Computed values

the gas-phase dissociative ionization e⁻ + SiHEt → SiEt⁺ + H + 2 e⁻ was studied in PBE0-D3(BJ)//ωB97X-D3(BJ) (remark: not checked against measurements), where its thermodynamic threshold energy at 0 K equals 9.90 eV.
An In atom (neighbours O at 2.07, 2.09, 2.11, 2.17 and 2.17 Å; nearest metal Zn at 3.08 Å; 2.55 Å from the defect) at interstitial H (charge 0; as H on metal; nearest metals Zn at 1.7 Å, Zn at 2.0 Å, Zn at 2.5 Å, In at 2.6 Å and Zn at 3.0 Å) in amorphous InGaZnO_x (In/Ga/Zn molar ratio 5/1/6) was studied in HSE06 on r²SCAN geometries (remark: a learned potential made the glass; the structure isn't a minimum in HSE06; this method's Ga and In couplings were 30 to 70% too small in two measured radicals; the isotropic part lacks core polarization; this form is never the stable one in HSE06), where its isotropic ¹¹⁵In HFCC equals -60.9 MHz, its principal value of A(¹¹⁵In) with the smallest magnitude equals -59.6 MHz, its ¹¹⁵In hyperfine coupling tensor principal component (intermediate in magnitude) equals -59.8 MHz and its principal value of A(¹¹⁵In) with the largest magnitude equals -63.4 MHz.
Within a collision-limit estimate on ωB97M(2)//PBE0-D3(BJ), the gas-phase reaction In(NEtMe) → In + NEtMe (remark: not checked against measurements; spin-orbit coupling is treated only roughly) is found to have a log10 of the upper-bound first-order rate constant (s⁻¹) in the high-pressure limit at 200 °C of -10.8, a log10 of the upper-bound first-order rate constant (s⁻¹) in the high-pressure limit at 300 °C of -6.1 and a log10 of the upper-bound first-order rate constant (s⁻¹) in the high-pressure limit at 400 °C of -2.8.
CH₃ loss from Si(CH₃)(OC(CF₃)(CHC(CF₃)(O)))* on Ir(111) to give SiOC(CF₃)(CHC(CF₃)(O))* and CH₃* was studied in optB88-vdW//rev-vdW-DF2 (remark: the same calculation in rev-vdW-DF2 missed its lab check), where its activation barrier relative to the adsorbed reactant equals 1.31 eV.
Within r²SCAN+rVV10, one HF molecule in amorphous phase of Si₄O₅N₂ (at the bottleneck of one cell, ring of 6 Si, 3 N and 3 O atoms, centered 2.16 Å from the nearest atom of the unperturbed glass, shortest contact H–N 1.48 Å) (remark: a learned potential made the glass; for the intact gas, which may also react with the glass) is found to have a jump distance of 6.3 Å, a maximum net displacement of a glass atom in the jump over the barrier of 0.1 Å, an E_m of that single hop from its higher-energy site (coarser settings) of 0.91 eV and an activation energy for that single hop out of the deeper well (coarser computational settings) of 1.14 eV.
A Ga atom (bonded to 4 O at 1.83 to 1.91 Å) in amorphous InGaZnO_x (In/Ga/Zn molar ratio 1/1/4) (quenched structure 2, no defects) was studied in HSE06 on r²SCAN geometries (remark: such values missed their lab check; a learned potential made the glass), where its ⁷¹Ga quadrupolar coupling constant C_Q equals -9.8 MHz.
Pivalic acid adsorbed on amorphous SiO2 with 4.1 OH per nm² (1.45 nm² cell, gas at 10 Pa) was studied in transition-state theory on r²SCAN+rVV10 (remark: not checked against measurements; one patch of a glass that a learned potential made; the slab has a lower form), where its log10(equilibrium coverage) of the molecularly adsorbed species at 250 °C, as a fraction of sites and with reactions neglected equals -2.6.
an unsupported (110) nanosheet of 10 cation layers taken from cubic rock-salt MgO (Fm-3m) (2×2 cell, with 1 × (O replaced by 2 Cl) on each face per 50 Å² cell) was studied in r²SCAN+rVV10 (remark: not checked against measurements), where its eff. coordination no., cation layer 1 from the surface, avg. of both faces equals 4.3, its eff. coordination no., cation layer 2 from the surface, avg. of both faces equals 5.2, its eff. coordination no., cation layer 3 from the surface, avg. of both faces equals 5.9, its eff. coordination no., cation layer 4 from the surface, avg. of both faces equals 6.0 and its eff. coordination no., cation layer 5 from the surface, avg. of both faces equals 6.0.
the reactant complex of the gas-phase reaction MoF6 + cyclo[NHSiH2NHSiH2] → Mo(NHSiH2NHSiH2F)F5 (singlet; second reactant: a molecular model of a silazane ring of two Si; surface modeled: silicon nitride) was studied in ωB97X-D3(BJ), where its Hirshfeld group charge Q of the atoms originating from the first reactant equals -0.20 e.
the gas-phase reaction BiH2(NEt2) → BiH3 + EtN=CHMe was studied in PBE0-D3(BJ) (remark: not checked against measurements), where its ΔH‡_298K for a single step equals 235.4 kJ mol⁻¹ and its entropy of activation at 298 K and 1 bar (one step) equals -1 J/(mol K).
cyclo[CH2CH2CH2CH2CH] adsorbed on Si-terminated ZrSi2(021) (axes c < a < b) was studied in rev-vdW-DF2, where its shortest adsorbate-to-substrate C–Si bond distance equals 1.94 Å, its shortest adsorbate-to-substrate C–Zr bond distance equals 2.87 Å, its shortest adsorbate-to-substrate H–Zr bond distance equals 2.23 Å and its longest C–C bond in the adsorbed species equals 1.55 Å.
The substitutional Cl-S pair (both on Cu sites) in Cu [Fm3̄m] (108-atom host supercell) was studied in RPBE on rescaled r²SCAN geometries (remark: the same calculation in r2SCAN missed its lab check on indium's pairs in Cu and Ag; the two sharing one site, which wasn't tried, may be lower; the interaction reaches far, so further shells and periodic images may matter), where its binding energy of the lowest-energy configuration found (positive = attractive) equals 0.418 eV.
The reaction O-H* + Ru(tmm)(CO)3 → O-Ru(CO)3(tmm·H)* (Ru(tmm)(CO)3 = tricarbonyl(trimethylenemethane)ruthenium) at a full inhibitor layer of aniline (bound by aniline + OH* → C6H6N* + H2O; 4.2 per nm²) on Cu₂O(100) with 5.6×10¹⁴ cm⁻² bridging OH (copper native oxide model) (1.43 nm² surface unit cell) was studied in HSE06-D3(BJ)//r²SCAN+rVV10 (remark: not checked against measurements; from a constrained structure, not a true saddle), where its energy of the transition state with respect to the separated reactants equals 3.99 eV, its energy barrier with respect to the adsorbed state equals 4.52 eV and its change in transition-state energy on inhibition, inhibited minus uninhibited, most favourable site on each surface equals 3.67 eV.
Within r²SCAN+rVV10, H2O adsorbed on a full inhibitor layer of bis(dimethylamino)dimethylsilane (bound by SiMe2(NMe2)2 + H* → SiC4H12N* + C2H7N; 1.8 per nm²) on OH-terminated amorphous Al₂O₃ (7.2 OH nm⁻²) (1.11 nm² surface unit cell) (remark: this method missed its lab check on layers' densities and losses; one patch of a glass that a learned potential made; the slab has a lower form) is found to have a molecular adsorption energy (negative if bound) of -0.88 eV.
An Au substitutional on Hf (Au_Hf) in m-HfO₂ (total spin moment of 0 μB in the +1 charge state and 1 μB in the 0 charge state, with a metastable structure in the 0 charge state) was studied in HISS (remark: one charge is never the lowest (negative U)), where its configuration-coordinate difference ΔQ between the q = +1 and q = 0 equilibrium geometries equals 2.27 amu^½ Å and its maximum atomic displacement between charge states +1 and 0 equals 0.26 Å.
wurtzite GaN with Sc on 50% of the cation sites ((0001) film at +2% biaxial strain, one quasi-random Ga24Sc24N48 cell, single domain) was studied in r²SCAN+rVV10 (remark: not checked against measurements), where its elastic tensor component C11 equals 258 GPa, its elastic tensor component C12 equals 148 GPa, its elastic tensor component C13 equals 126 GPa, its elastic tensor component C33 equals 125 GPa and its elastic tensor component C44 equals 98 GPa.